Crystal	Symmetry	Method	Remark	E_f [eV atom⁻¹]	measured
trigonal Ni2Ag3Cu11	#156	DFT (LDA)	-	0.11	-
gallium(III) arsenide (GaAs)	-	DFT (PBE)	-	-0.35	formation enthalpy -71 kJ/mol (298 K)
RuFe	Cm	DFT (PBEsol)	doubtful	0.16	-
monoclinic Al2B4N5P	#8	rVV10	-	-0.81	-
rhombohedral Cs2PbCl3I3	#160	DFT (PBEsol)	-	-1.23	-
orthorhombic V2SnPbH2	#25	DFT (LDA)	doubtful: it includes the strain energy of another functional's geometry	0.01	-
InGaPAs	R3m	PET-OMat-S (machine-learned potential)	-	-0.29	-
orthorhombic Pb3ZrNb2O9	#25	vdW-DF	doubtful: it includes the strain energy of another functional's geometry	-2.36	-
orthorhombic PtPdZn2	#47	PET-OMAD-S (machine-learned potential)	-	-0.59	-
cubic Mn2PdAu	#225	PET-OMat-S (machine-learned potential)	not the ground state	-0.11	-
cubic TiCoZn2	#225	DFT (r2SCAN)	-	-0.09	-
TiWRu2	P4/mmm	WC	-	-0.26	-